{"formula": "I loss from cyclo[CH(SiI)CHCHCHCH]* to the surface, giving cyclo[CH(Si)CHCHCHCH]* + I*, on Co/Si-terminated CoSi(100)", "xc": "harmonic transition-state theory on RPBE//rev-vdW-DF2", "lg(k_fwd/s⁻¹) at 200 °C": 8.0, "lg(k_fwd/s⁻¹) at 300 °C": 9.0, "lg(k_fwd/s⁻¹) at 400 °C": 9.7, "log10 of the backward rate constant in site⁻¹ s⁻¹ at 300 °C and unit coverages": 10.6}
{"formula": "COOH* dissociation into CO* and OH* on Pt(111)", "xc": "harmonic transition-state theory on RPBE//rev-vdW-DF2", "lg(k_fwd/s⁻¹) at 200 °C": 7.7, "lg(k_fwd/s⁻¹) at 300 °C": 8.7, "lg(k_fwd/s⁻¹) at 400 °C": 9.5, "log10 of the backward rate constant in site⁻¹ s⁻¹ at 300 °C and unit coverages": 9.9}
{"formula": "surface reaction CH3CH(CH3)OH_ads → CH3C(CH3)OH_ads + H_ads on single-crystal Ru(0001)", "xc": "harmonic transition-state theory on RPBE//rev-vdW-DF2", "lg(k_fwd/s⁻¹) at 200 °C": 1.7, "lg(k_fwd/s⁻¹) at 300 °C": 3.6, "lg(k_fwd/s⁻¹) at 400 °C": 4.9, "log10 of the backward rate constant in site⁻¹ s⁻¹ at 300 °C and unit coverages": 6.4, "log10 of the reactive sticking coefficient at 300 °C": -13.1}
{"formula": "the reaction Ni(CH3NC(CH3)NCH2)(Me-amd)* → Ni(Me-amd)* + CH3NC(CH3)NCH2* on Al/Ni-terminated NiAl(110)", "case": "Me-amd: N,N'-dimethylacetamidinate", "xc": "harmonic transition-state theory on RPBE//rev-vdW-DF2", "lg(k_fwd/s⁻¹) at 200 °C": 12.7, "lg(k_fwd/s⁻¹) at 300 °C": 12.9, "lg(k_fwd/s⁻¹) at 400 °C": 13.0, "log10 of the backward rate constant in site⁻¹ s⁻¹ at 300 °C and unit coverages": 4.3}
{"formula": "cleavage of hydrogen from surface-bound CNH2, with CNH and H both staying adsorbed, on Al3Ta(110) terminated by aluminum", "xc": "harmonic transition-state theory on r2SCAN+rVV10//rev-vdW-DF2", "remark": "the same calculation in rev-vdW-DF2 missed its lab check on barriers", "lg(k_fwd/s⁻¹) at 200 °C": 1.5, "lg(k_fwd/s⁻¹) at 300 °C": 3.6, "lg(k_fwd/s⁻¹) at 400 °C": 5.1}
{"formula": "surface reaction CH3C(CH)CH3_ads → CH3C(C)CH3_ads + H_ads on single-crystal Ni(111)", "xc": "harmonic transition-state theory on RPBE//rev-vdW-DF2", "lg(k_fwd/s⁻¹) at 200 °C": 11.4, "lg(k_fwd/s⁻¹) at 300 °C": 11.8, "lg(k_fwd/s⁻¹) at 400 °C": 12.0, "log10 of the backward rate constant in site⁻¹ s⁻¹ at 300 °C and unit coverages": 6.8}
{"formula": "dissociation of SiI3OH* into SiI2OH* and I* on Si-terminated hexagonal MoSi2(10-11)", "xc": "harmonic transition-state theory on r2SCAN+rVV10//rev-vdW-DF2", "remark": "the same calculation in rev-vdW-DF2 missed its lab check on barriers", "lg(k_fwd/s⁻¹) at 200 °C": 4.9, "lg(k_fwd/s⁻¹) at 300 °C": 6.2, "lg(k_fwd/s⁻¹) at 400 °C": 7.1, "log10 of the reactive sticking coefficient at 300 °C": -5.0}
{"formula": "loss of one Br atom from adsorbed HfBr3 to the Hf/N-terminated HfN(100) surface, leaving HfBr2* and Br*", "xc": "harmonic transition-state theory on RPBE//rev-vdW-DF2", "remark": "the program warned about an electronic state", "lg(k_fwd/s⁻¹) at 200 °C": 9.3, "lg(k_fwd/s⁻¹) at 300 °C": 9.9, "lg(k_fwd/s⁻¹) at 400 °C": 10.3, "log10 of the backward rate constant in site⁻¹ s⁻¹ at 300 °C and unit coverages": 6.8}
{"formula": "SiI2CH3* → CH3* + SiI2* on the Si-terminated ZrSi2(021) surface (c < a < b)", "xc": "harmonic transition-state theory on RPBE//rev-vdW-DF2", "remark": "only an estimate, as no saddle converged", "lg(k_fwd/s⁻¹) at 200 °C": -2.5, "lg(k_fwd/s⁻¹) at 300 °C": 0.1, "lg(k_fwd/s⁻¹) at 400 °C": 2.0, "log10 of the backward rate constant in site⁻¹ s⁻¹ at 300 °C and unit coverages": -2.9}
{"formula": "reaction Cu(P(CH3)3)(acac)* + H* → Cu(P(CH3)3)* + Hacac* on Cu(111)", "case": "Hacac: acetylacetone (enol), acac: acetylacetonate", "xc": "harmonic transition-state theory on r2SCAN+rVV10//rev-vdW-DF2", "remark": "the same calculation in rev-vdW-DF2 missed its lab check on barriers; the path may rise further; only an estimate, as no saddle converged", "log10 of the forward rate constant in site⁻¹ s⁻¹ at 200 °C and unit coverages": 2.7, "log10 of the forward rate constant in site⁻¹ s⁻¹ at 300 °C and unit coverages": 4.6, "log10 of the forward rate constant in site⁻¹ s⁻¹ at 400 °C and unit coverages": 6.0, "log10 of the backward rate constant in site⁻¹ s⁻¹ at 300 °C and unit coverages": 9.3}
{"formula": "cleavage of iodine from surface-bound SiBr2I2, with SiBr2I and I both staying adsorbed, on Mo3Si(110) terminated by silicon", "xc": "harmonic transition-state theory on RPBE//rev-vdW-DF2", "remark": "the barrier may be too low, as DFT didn't follow the whole path; the saddle is mainly another motion than the bond's breaking", "lg(k_fwd/s⁻¹) at 200 °C": 10.4, "lg(k_fwd/s⁻¹) at 300 °C": 10.8, "lg(k_fwd/s⁻¹) at 400 °C": 11.1, "log10 of the backward rate constant in site⁻¹ s⁻¹ at 300 °C and unit coverages": 5.3, "log10 of the reactive sticking coefficient at 300 °C": -0.8}
{"formula": "the reaction BCl3* → BCl2* + Cl* on W(110)", "xc": "harmonic transition-state theory on optB88-vdW//rev-vdW-DF2", "remark": "the same calculation in rev-vdW-DF2 missed its lab check on barriers", "lg(k_fwd/s⁻¹) at 200 °C": 12.0, "lg(k_fwd/s⁻¹) at 300 °C": 12.2, "lg(k_fwd/s⁻¹) at 400 °C": 12.4, "log10 of the backward rate constant in site⁻¹ s⁻¹ at 300 °C and unit coverages": 4.4, "log10 of the reactive sticking coefficient at 300 °C": 0.0}
{"formula": "the reaction SiH3F* → SiH3* + F* on Si-terminated NiSi2(111)", "xc": "harmonic transition-state theory on RPBE//rev-vdW-DF2", "lg(k_fwd/s⁻¹) at 200 °C": 0.3, "lg(k_fwd/s⁻¹) at 300 °C": 2.3, "lg(k_fwd/s⁻¹) at 400 °C": 3.8, "log10 of the backward rate constant in site⁻¹ s⁻¹ at 300 °C and unit coverages": -3.7, "log10 of the reactive sticking coefficient at 300 °C": -13.6}
{"formula": "elementary step CH2NH2* → CH2* + NH2* on RhAl(110) with mixed Al/Rh termination", "xc": "harmonic transition-state theory on r2SCAN+rVV10//rev-vdW-DF2", "remark": "the same calculation in rev-vdW-DF2 missed its lab check on barriers", "lg(k_fwd/s⁻¹) at 200 °C": 1.8, "lg(k_fwd/s⁻¹) at 300 °C": 3.9, "lg(k_fwd/s⁻¹) at 400 °C": 5.3, "log10 of the backward rate constant in site⁻¹ s⁻¹ at 300 °C and unit coverages": 3.5}
{"formula": "the reaction CH3CHCH* → CH2CHCH* + H* on Si-terminated MnP-type RhSi(011) (axes b < a < c)", "xc": "harmonic transition-state theory on RPBE//rev-vdW-DF2", "lg(k_fwd/s⁻¹) at 200 °C": 0.3, "lg(k_fwd/s⁻¹) at 300 °C": 2.3, "lg(k_fwd/s⁻¹) at 400 °C": 3.7, "log10 of the backward rate constant in site⁻¹ s⁻¹ at 300 °C and unit coverages": 5.6}
{"formula": "surface reaction CH2CH_ads → C2H2_ads + H_ads on single-crystal Ir(111)", "xc": "harmonic transition-state theory on rev-vdW-DF2", "remark": "this method missed its lab check on barriers", "lg(k_fwd/s⁻¹) at 200 °C": 10.6, "lg(k_fwd/s⁻¹) at 300 °C": 11.1, "lg(k_fwd/s⁻¹) at 400 °C": 11.4, "log10 of the backward rate constant in site⁻¹ s⁻¹ at 300 °C and unit coverages": 6.9}